Simulation summary

We ran r2SCAN on a Nb_Si center in B2 RuSi (substitution level 1/16) (remark: doubtful) and found that its substitution energy is 1.04 eV.